Computed values

SrGaSi (P-6m2), (11-20)-oriented surface, 22.9 Å thick film
functional: r²SCAN
work function Φ: 3.71 eV

Ti3Pd7 (C2/m), (1 0 0)-oriented surface, 6.9 Å thick film
functional: GGA-PBEsol
work function Φ: 3.66 eV

URu2Si2 (I4/mmm), (1 0 0)-oriented surface, 4.1 Å thick film
functional: LDA
remark: not the ground state
work function Φ: 4.82 eV

IrRh2In4, slab cut parallel to the (10-11) plane, ~8 Å thick, indexed on the ordered crystal's axes, outermost In replaced by Al
functional: GGA-PBEsol
work function Φ: 4.22 eV

Zr2ZnIn (P4/mmm), (1 1 0)-oriented surface, 4.3 Å thick film
functional: HSE
work function Φ: 3.70 eV

TiBi (P4/nmm), free-standing 2D crystal, 1L nanosheet
functional: LDA
remark: doubtful
work function Φ: 4.56 eV

Mg3AgCu2 (P4/mmm), (110) surface, 4.4 Å film
functional: r2SCAN+SOC
work function Φ: 3.73 eV

CaAu2Si2 (I4/mmm), (100) surface, 8.6 Å film
functional: HSE12+SOC
work function Φ: 4.29 eV

FeCo5Al4 (P4/mmm), (1 1 0)-oriented surface, 4.0 Å thick film
functional: HSE
remark: doubtful
work function Φ: 4.25 eV

CaScSe2 (R-3m), (10-10)-oriented surface, 5.7 Å thick film
functional: HSE
work function Φ: 3.36 eV

IrCo (P-3m1), (10-10)-oriented surface, 4.6 Å thick film
functional: HSE
remark: doubtful
work function Φ: 5.17 eV

Cu2HgGeS2Se2 (Fmm2), (1 1 0)-oriented surface, 8.4 Å thick film
functional: r²SCAN
work function Φ: 5.61 eV

Y3Cu2 (Cmmm), (1 1 0)-oriented surface, 8.5 Å thick film
functional: HSE
work function Φ: 3.05 eV

TiRu3Al2, (010) film, about 13 Å thick ({110} on the underlying cubic axes)
functional: GGA-PBEsol
work function Φ: 4.76 eV

VMoO5 (Cm), (010) surface, 9.3 Å film
functional: HSE
work function Φ: 5.11 eV

SrPd2In (R-3m), (11-20) surface, 11.5 Å film
functional: HSE
work function Φ: 3.55 eV